NbV₂P (Cmcm), -3% (001) biaxial strain / PBEsol+DMFT / largest lasting moment of a d shell in the paramagnet 0.140 μB / largest instantaneous moment of a d shell 1.828 μB / mass enhancement of the quasiparticles 1.210
SnBiTe₃ (R-3) / r²SCAN+D3(BJ) / mean electron effective mass 0.10 m_e
PF₄ (P1), in the unit cell of AsF₄ / rev-vdW-DF2 / mean electron effective mass 1.93 m_e
ordered RbSbTe₀.₅Se₁.₅ (P1) / GGA-PBEsol (remark: doubtful) / static dielectric constant 16.8
RuNi₃Ti₃Al (R3m) / GGA-PBEsol / volume 13.3 Å³/atom
AlCo₅Ni₄ (P3m1) / GGA-PBEsol / net magnetic moment 0.96 μB/atom
ordered In₀.₈Ga₀.₂P₀.₈As₀.₂ (I-4m2) / MACE-MPA-0 (machine-learned potential) / elastic constant C44 38.82 GPa / Poisson's ratio (Hill average) 0.311 / Vickers hardness (empirical estimate) 4.289 GPa / longitudinal speed of sound in a polycrystal 4.726 km/s / transverse speed of sound in a polycrystal 2.474 km/s / elastic Debye temperature 278.0 K
Hg₂Cd₅S₇ (I-4m2) / r²SCAN / volume 25.6 Å³/atom
CrSn₂ (P6₂22), -0.75% (0001) biaxial strain / optB88-vdW / net magnetic moment 0.79 μB/atom
YGaS₃ (Pnma) / MACE-MPA-0+D3(BJ) (machine-learned potential) / bulk modulus 86 GPa
Ta₃RhFe₂Al₃ (P-62m) / optPBE-vdW (remark: doubtful: the average over energy may be far from the value at the Fermi level itself, and can even change the other way) / density of states within about 0.2 eV of the Fermi level 0.649 states/eV per atom
MnB₄ (Immm) / SCAN / net magnetic moment 0.13 μB/atom
Hf₂Mo₃ (R-3m) / GGA-PBEsol / formation energy -0.08 eV/atom
ordered Ba₀.₂₅Ca₀.₇₅Se (Cmmm), in the unit cell of BaCa₃S₄ / DD-RSH-CAM / calculated band gap 2.97 eV
MnNi5 (P-62m), -2.25% biaxial strain in the (0001) plane, other dimensions held / HSE12s / net magnetic moment 1.46 μB/atom
C₆H₁₃ClN₂ (Cmc2₁) / r²SCAN+D3(BJ) / mean electron effective mass 1.41 m_e